1. KLi₂F₃ (potassium lithium fluoride) [Immm], -0.8% biaxial strain in the (010) plane: PBEsol lowest q = 0 optical phonon frequency ν_opt (minus sign if imaginary) 130.4 cm-1
2. TiNbRu3Ag [Amm2]: r2SCAN density of states N(E) averaged over approximately EF ± 0.2 eV 0.581 states/eV per atom
3. CsTlI₂ (cesium thallium iodide) [R3m]: r2SCAN calculated bandgap energy 3.39 eV
4. NaLiBe2Sb2 [P-3m1]: PET-OMat-S (machine-learned potential) elastic stiffness coefficient c44 9.26 GPa, Poisson's ratio (Hill) 0.273, polycrystalline longitudinal elastic wave velocity vl 3.921 km s⁻¹, polycrystalline shear wave velocity 2.193 km s⁻¹, Debye characteristic temperature from elastic data 267.6 K
5. Pd-Tl compound Pd₅Tl [Cmmm]: PET-OMat-S (machine-learned potential) volume per atom 16.4 Å3/atom
6. Y₂SiS [R3̄m]: HSE06 volume per atom 23.3 Å3/atom
7. HgInPTe [R3m]: HSE06 volume per atom 30.0 Å3/atom
8. GdAuSTe [R3̄m]: r2SCAN+D3(BJ) calculated bandgap energy 0.00 eV